Simulation summary

compound & case & theory & remark & molecular adsorption energy (negative if bound) [eV] \\
\hline
OH-terminated amorphous HfO2 (6.7 OH nm⁻²) & MoCl5 adsorbed on a full inhibitor layer of acetic acid (bound by AcOH + OH* → C2H3O2* + H2O; 6.7 per nm²), supercell area of 1.19 nm² & rev-vdW-DF2//r2SCAN+rVV10 & not checked against measurements; one patch of a glass that a learned potential made & -1.18 \\
TiN (100), bare & bis(ethylcyclopentadienyl)ruthenium adsorbed on a full inhibitor layer of trichloro(propyl)silane (bound by Si(nPr)Cl3 → SiC3H7Cl2* + Cl*; 1.7 per nm²), supercell area of 1.78 nm² & optB88-vdW//r2SCAN+rVV10 & not checked against measurements & -1.11 \\
OH-terminated amorphous Al2O3 (7.2 OH nm⁻²) & bis(ethylcyclopentadienyl)ruthenium adsorbed on a full inhibitor layer of butylphosphonic acid (bound by BuPO3H2 + OH* → PC4H10O3* + H2O; 5.4 per nm²), supercell area of 1.11 nm² & r2SCAN+rVV10 & not checked against measurements; one patch of a glass that a learned potential made; the reference layer relaxed to a lower form; the slab has a lower form & -0.73 \\
amorphous SiO2 with 4.1 OH per nm² & Mo(CO)6 adsorbed on a full inhibitor layer of butanoic acid (bound by nPrCOOH + OH* → C4H7O2* + H2O; 3.4 per nm²), less one molecule per cell,, 1.45 nm² cell & optB88-vdW//r2SCAN+rVV10 & not checked against measurements; one patch of a glass that a learned potential made; the slab has a lower form & -0.89 \\
bare W(110) surface & HfI4 adsorbed on a full inhibitor layer of trimethoxy(propyl)silane (bound by Si(nPr)(OMe)3 → SiC5H13O2* + CH2O* + ½ H2; 2.0 per nm²), supercell area of 1.48 nm² & r2SCAN+rVV10 & not checked against measurements & -0.72 \\
bare Ru(0001) & bis(cyclopentadienyl)ruthenium adsorbed on a full inhibitor layer of acetic acid (bound by AcOH → C2H3O2* + ½ H2; 7.6 per nm²), less one molecule per cell,, 1.57 nm² cell & r2SCAN+rVV10 & not checked against measurements & -0.51 \\
bare Mo(110) & bis(acetylacetonato)dioxomolybdenum adsorbed, 1.54 nm² cell & rev-vdW-DF2//r2SCAN+rVV10 & this method missed its lab check on desorption; the adsorbed molecule has a nearly broken bond & -5.73 \\
bare Cu(111) surface & H2 adsorbed, supercell area of 0.88 nm² & RPBE//r2SCAN+rVV10 & not checked against measurements & 0.02 \\
amorphous Si3N4 with 4.3 NH2 and 4.3 NH per nm² & methoxo(methyl)bis(methylcyclopentadienyl)hafnium adsorbed, 1.16 nm² cell & rev-vdW-DF2//r2SCAN+rVV10 & not checked against measurements; one patch of a glass that a learned potential made; the slab has a lower form & -0.92 \\
amorphous WO3 with 4.1 OH/nm² (model of the native oxide on W) & HfCl4 adsorbed on a full inhibitor layer of bis(dimethylamino)dimethylsilane (bound by SiMe2(NMe2)2 + 2 H* → SiC4H13N* + C2H7N; 2.0 per nm²), supercell area of 1.46 nm² & HSE06-D3(BJ)//r2SCAN+rVV10 & not checked against measurements; one patch of a glass that a learned potential made; other bonds change too & -1.39 \\